At the r2SCAN+rVV10 level, a freestanding (111) membrane of 5 cation layers taken from the rhombohedral R3 polymorph of HfO2 (indexed on a 5.1 × 5.1 × 5.1 Å cell, with 1 × (F⁻ added on the positive face and O replaced by F on the negative face) per 44 Å² cell) (remark: not checked against measurements; it may have no barrier to the lower form; only metastable) shows a surface stress along the cell's 7.13 Å edge (positive if tensile) of 1.21 N/m, a surface stress perpendicular to the cell's 7.13 Å edge (positive if tensile) of 0.73 N/m and a magnitude of the shear surface stress along the cell's 7.13 Å edge of 0.20 N/m. According to PBEsol on HSE06 geometries, the P_N defect in β-silicon nitride (charge +1, spin 1/2, on the N site with 3 Si at a mean 1.73 Å, about C3h symmetry) (remark: this charge is never the stable one) has a net spin on all the N atoms of 0.37 electrons, a net spin on all the P atoms of 0.57 electrons and a net spin on all the Si atoms of 0.06 electrons. At the HSE level, Bi-site Sn in free-standing BiOCl single layer (remark: one charge is never the lowest in HSE06 (negative U); such values missed their lab check) shows a transition level above valence band (+1/0) of 2.49 eV, a transition level below conduction band (+1/0) of 1.28 eV, a transition level relative to the vacuum level (+1/0) of -5.69 eV, a transition level above valence band (0/-1) of 1.87 eV, a transition level below conduction band (0/-1) of 1.90 eV and a transition level relative to the vacuum level (0/-1) of -6.31 eV. At the HSE06 on r2SCAN geometries level, an O atom (bonded to 2 In and 1 Ga at 1.83 to 2.15 Å) in amorphous In-Ga-Zn-O (In:Ga:Zn = 10:1:1) (defect-free, quenched sample 2) (remark: such values missed their lab check; a learned potential made the glass) shows a quadrupole coupling C_Q of ¹⁷O of 5.80 MHz. According to B2GP-PLYP-D3(BJ)//ωB97X-D3(BJ), the TeOF2 + F⁻ channel of DEA to gaseous TeOF3 (remark: not checked against measurements) has a thermochemical threshold energy at 0 K of -1.64 eV. At the PBE0-D3(BJ)/SMD//B3LYP-D4 level, HF2⁻ attack on a Hf(OH)3-OHf(OH)3 cluster representing HfO2 with Hf–O bond rupture in aqueous medium (2 further explicit waters, etchant at 1 mol/L, a path on which the metal first binds the new group) (remark: this method missed its lab check; the change with temperature is unreliable; the metal has fewer neighbors than in many solids, so may react far more easily than its film; the metal may hold too few waters; ωB97M-V's barriers on metals are below measured ones; forms with a further bridge, which can be much lower, were left out) shows a log10 of the Eyring rate per bond in s⁻¹ (80 °C, 1 mol/L of etchant) of 4.3. According to ωB97M-V//ωB97X-D3(BJ), the gas-phase dissociative ionization e⁻ + BCl(OH) → B(OH) + Cl⁺ + 2 e⁻ (remark: not checked against measurements) has a thermochemical threshold energy at 0 K of 16.00 eV. At the r2SCAN+rVV10 level, a wurtzite AlN(0001) slab between two RuAl(110) contacts held at equal potential (8 cation planes thick, CsCl-type RuAl strained to fit the film, abrupt single-domain model, at the interface that the polarization points toward) (remark: not checked against measurements; the electrode is strained by up to 6.2%; an electrode reconstructed) shows a distance from the film's outermost cations to the electrode's first plane of 2.42 Å, a buckling of the electrode's first plane of 0.45 Å, a Bader charge of the nearer half of the electrode of -5.00 e/nm², a mean Bader charge of the film's outermost N of -2.38 e and a greatest height of the film's N beyond its outermost cations of -0.50 Å. At the a collision-limit estimate on ωB97M-V//PBE0-D3(BJ) level, the gas-phase reaction TaCl4(OtBu) → TaCl4 + OtBu (remark: not checked against measurements) shows a log10 of an upper bound on the high-pressure rate constant in s⁻¹ (200 °C) of -24.2, a log10 of an upper bound on the high-pressure rate constant in s⁻¹ (300 °C) of -16.5 and a log10 of an upper bound on the high-pressure rate constant in s⁻¹ (400 °C) of -11.2. According to a collision-limit estimate on r2SCAN-D4//PBE0-D3(BJ) with Lindemann falloff, the gas-phase reaction SiBr4 → SiBr3 + Br (remark: not checked against measurements) has a log10 of an upper bound on the rate constant in s⁻¹ (300 °C, in 100 Pa of N2) of -15.8. According to TASK, a-Al2O3/a-InGa3Zn2O8 interface with a nearby oxygen vacancy (1.6 Å into the amorphous InGa3Zn2O8 from interface 2, at a site bonded to 1 Ga + 2 Zn) (remark: one site in one model; the glass itself may hold the carrier; includes a wider rearrangement of the stack; a lower structure may be missing; the same calculation in HSE06 missed its lab check) has a transition level above valence band of amorphous InGa3Zn2O8 (+2/0) of 2.70 eV. According to harmonic transition-state theory on rev-vdW-DF2, the RhH(a) → Rh(a) + H(a) dissociation step on the Rh(111) facet (remark: this method missed its lab check on barriers) has a log10 of the forward rate constant in s⁻¹ (200 °C) of 10.8, a log10 of the forward rate constant in s⁻¹ (300 °C) of 11.1, a log10 of the forward rate constant in s⁻¹ (400 °C) of 11.4 and a log10 of the backward rate constant in s⁻¹ (300 °C, per site at unit coverages) of 11.6. According to HSE06 on r2SCAN+rVV10 geometries, polar orthorhombic (Pca21) ZrO2 with In on 12.5% of the cation sites and Nb on 12.5% of the cation sites (stress-free, one quasi-random Zr24In4Nb4O64 cell, uniform polarization reversal with oxygen crossing the cation planes, through Pbcm) has a calculated band gap (at the transition state) of 4.65 eV. According to r2SCAN (VASP), Si substituting for Au at an intrinsic stacking fault (ISF) on (111) in cubic gold (Au) in Fm-3m (remark: not checked against measurements; a lower structure may be missing) has a segregation energy (on the site nearest the fault plane, negative if bound) of -0.048 eV. According to HSE06 (partly with r2SCAN force constants) + T-matrix and Boltzmann transport, the Al_Ge defect in diamond-cubic germanium in Fd-3m (charge -1, no free-carrier scattering, 1e20 defects/cm³) (remark: the same calculation in r2SCAN missed its lab check on dopants that give free carriers) has a lattice thermal conductivity at 200 K of 83.2 W/(m K), a lattice thermal conductivity at 400 K of 42.2 W/(m K) and a lattice thermal conductivity at 600 K of 28.1 W/(m K). At the r2SCAN+rVV10//rev-vdW-DF2 level, the reaction Si2Cl6* → 2 SiCl3* on Si-terminated NbSi2(10-12) (remark: not checked against measurements) shows a reaction energy (each species adsorbed separately) of -1.13 eV. At the ωB97M-V//ωB97X-D3(BJ) level, the gas-phase dissociation Ru(allyl)Cl(CO) → Ru(allyl)(CO) + Cl (remark: not checked against measurements) shows a bond dissociation energy at 0 K of 3.89 eV. At the r2SCAN with a full core hole level, an O atom (neighbours Ga at 1.82 Å (which has 4 O), In at 2.10 Å (4 O), In at 2.23 Å (5 O); 3.16 Å from the defect) at an O vacancy (charge +2; the missing O was bonded to 1 In and 2 Zn; nearest metals In at 2.3 Å, Zn at 2.5 Å, Zn at 2.8 Å, Ga at 3.2 Å and Ga at 3.4 Å) in amorphous InGaZnO4 of low density (4.75 g/cm³) (remark: such values missed their lab check; a learned potential made the glass) shows a shift of the onset of the O K-edge absorption (relative to the same atom without the defect) of -0.89 eV and a shift of the centroid of the O K-edge absorption (relative to the same atom without the defect) of -0.04 eV. According to transition-state theory with Eckart tunneling on PBE0-D3(BJ)//ωB97X-D3(BJ), the gas-phase reaction Ru(chd)(CO)2 + C6H5OH → RuH(OC6H5)(chd)(CO)2 (second reactant: a molecular model of a phenolic hydroxyl; surface modeled: an oxidised carbon mask, or a resist; chd: 1,3-cyclohexadiene) (remark: not checked against measurements) has a log10 of the rate constant in cm³ molecule⁻¹ s⁻¹ (100 °C, high-pressure limit) of -27.2, a log10 of the rate constant in cm³ molecule⁻¹ s⁻¹ (200 °C, high-pressure limit) of -24.9, a log10 of the rate constant in cm³ molecule⁻¹ s⁻¹ (300 °C, high-pressure limit) of -23.4 and a log10 of the rate constant in cm³ molecule⁻¹ s⁻¹ (400 °C, high-pressure limit) of -22.4. According to DFT-LDA, polar orthorhombic (Pca21) HfO2 with La on 6.25% of the cation sites and Ta on 6.25% of the cation sites ((001) film at +2% biaxial strain, one quasi-random Hf28La2Ta2O64 cell) (remark: not checked against measurements) has a lattice constant a of 5.307 Å, a lattice constant b of 5.117 Å and a lattice constant c of 4.967 Å. At the r2SCAN ΔSCF on r2SCAN+rVV10 geometries level, a C atom (bonded to 3 H and Al; one of 2 alike) of intact adsorbed AlMe2(OiPr) on clean NiAl(110) (coverage 1.08 per nm²) (remark: its lab check passed, but had no case like this) shows a core-level C 1s binding energy (from the Fermi level, calibrated to one measured line) of 282.87 eV. At the PBEsol on rescaled r2SCAN geometries level, a free-standing (100) slab, 2.9 nm thick, of tetragonal copper dialuminide (CuAl2) in I4/mcm (29 atomic layers, both faces Al-terminated and cut 1.09 Å above the next Al layer, 300 K, current along [010]) (remark: not checked against measurements) shows a ballistic conductance per width (Fermi level shifted by -0.2 eV) of 28.2 G₀/nm, a ballistic conductance per width (Fermi level shifted by -0.1 eV) of 28.9 G₀/nm, a ballistic conductance per width (Fermi level shifted by +0.1 eV) of 27.5 G₀/nm and a ballistic conductance per width (Fermi level shifted by +0.2 eV) of 28.5 G₀/nm. At the RPBE level, Au cluster with 2 atoms on Co(0001) (lowest flat-lying form) shows a shortest Au-Au distance within the cluster of 2.95 Å, a shortest distance to a surface Co atom of 2.61 Å, a net Bader charge on the cluster of -0.61 e, a net Hirshfeld spin moment on the cluster of 0.2 μB and an adhesion energy against the free cluster frozen in this shape (positive if bound) of 3.56 eV. According to rev-vdW-DF2, N2 adsorbed on bare W(110) (coverage 0.88 per nm², intact) (remark: the same calculation in r2SCAN+rVV10 missed its lab check) has an adsorption energy (negative if bound) of -1.70 eV. At the r2SCAN+rVV10 level, MeCHO adsorbed on TiN(111), with a full layer of O in the places of the next N (coverage 1.08 per nm², intact) (remark: an idealized termination; a bond of the surface opens) shows a shortest bond from adsorbate O to surface Ti of 1.95 Å, a largest change in C-O bond length on adsorption of 0.056 Å, a largest change in C-C bond length on adsorption of -0.027 Å and a largest change in C-H bond length on adsorption of -0.020 Å. According to r2SCAN+rVV10, the reaction Si-N + HF → Si-F + H-N of one molecule with one Si-N bond in SiN:H (amorphous, H content 20 at.%, model Si44N62H26) (at one 1.8 Å bond picked as typical, with the attacked Si bonded to 4 N, and the leaving N to 3 Si at angles of 113° and 140° to the bond) (remark: the glass is a bond-switching model; the attacked bond doesn't fully break; a higher saddle may lie on the way) has a zero-point correction to the transition-state energy (relative to the free gas and the empty glass) of 0.05 eV. According to LAK on r2SCAN geometries, an O atom (bonded to 3 In and 1 Ga; 2.87 Å from the defect) at interstitial H (charge -1; as a hydroxyl; nearest metals In at 2.7 Å, In at 2.7 Å, In at 2.7 Å, Ga at 2.8 Å and In at 3.2 Å) in amorphous In-Ga-O with In:Ga = 3:1 (remark: such values missed their lab check; a learned potential made the glass; metals trap two of the electrons, and in HSE06 such forms are almost never as stable as charge +1; includes a lasting rearrangement of the glass) has a quadrupole coupling C_Q of ¹⁷O of 3.11 MHz. According to RPBE//rev-vdW-DF2, the reaction Ta((CH3)3CN)(N(CH3)2)3(g) + 3 AlH3(N(CH3)3)(g) → Al3Ta(s) + (CH3)3CNH2(g) + 3 N(CH3)3(g) + 3 CH3NCH2(g) + 5 H2(g) (remark: this method missed its lab check, putting depositions too far uphill) has an electronic reaction energy of 1.50 eV, a reaction free energy with each gas at 1 bar (200 °C) of -4.00 eV, a reaction free energy with each gas at 1 bar (300 °C) of -5.04 eV and a reaction free energy with each gas at 1 bar (400 °C) of -6.09 eV. At the LAK on r2SCAN geometries level, a Zn atom (bonded to 4 O; 2.79 Å from the defect) at interstitial H (charge -1; as H on metal; nearest metals Zn at 1.6 Å, Zn at 1.7 Å, Zn at 2.6 Å, Zn at 2.6 Å and Zn at 2.8 Å) in amorphous In-Zn-O with In:Zn = 1:3 (remark: such values missed their lab check; a learned potential made the glass; usually not the lowest form at this charge; includes a lasting rearrangement of the glass) shows a quadrupole coupling C_Q of ⁶⁷Zn of 19.6 MHz. According to rev-vdW-DF2//r2SCAN+rVV10, the reaction O-H* + Ru(PhEt)(Et-chd) → O-Ru(PhEt)(Et-chd·H)* (Ru(PhEt)(Et-chd) = (1-ethyl-1,4-cyclohexadiene)(ethylbenzene)ruthenium) at a full inhibitor layer of bis(dimethylamino)dimethylsilane (bound by SiMe2(NMe2)2 + H* → SiC4H12N* + C2H7N; 2.1 per nm²) on a-SiO2 (4.1 OH/nm²) (1.45 nm² cell) (remark: not checked against measurements; a structure isn't fully relaxed; from a constrained structure, not a true saddle; includes a rearrangement of the surface; one patch of a glass that a learned potential made; the slab has a lower form) has a transition-state energy (relative to the separated reactants) of 3.31 eV, an activation barrier (from the adsorbed state) of 4.10 eV and a shift of the transition-state energy by the inhibitor (inhibited less uninhibited surface, each at its best site) of 3.95 eV. At the LAK on r2SCAN geometries level, an O atom (bonded to 2 In and 2 Zn at 2.02 to 2.14 Å) in amorphous In-Ga-Zn-O (In:Ga:Zn = 4:2:3) (defect-free, quenched sample 6) (remark: such values missed their lab check; a learned potential made the glass) shows a quadrupole coupling C_Q of ¹⁷O of -2.59 MHz. At the LAK on r2SCAN geometries level, an In atom (neighbours O at 2.07, 2.16, 2.29 and 2.63 Å; nearest metal Zn at 3.20 Å; 2.04 Å from the defect) with the most spin in its sphere at an O vacancy (charge +1; the missing O was bonded to 1 In and 2 Zn; nearest metals In at 2.0 Å, Zn at 2.5 Å, Zn at 2.9 Å, Zn at 2.9 Å and Zn at 3.0 Å) in amorphous In-Ga-Zn-O (In:Ga:Zn = 1:3:6) (remark: not checked against measurements; a learned potential made the glass; it may ionize in a larger cell; the isotropic part lacks core polarization; this form is never the stable one in HSE06) shows an isotropic ¹¹⁵In hyperfine coupling of 5866 MHz, a principal ¹¹⁵In hyperfine value (smallest in size) of 5784 MHz, a principal ¹¹⁵In hyperfine value (middle in size) of 5789 MHz and a principal ¹¹⁵In hyperfine value (largest in size) of 6025 MHz.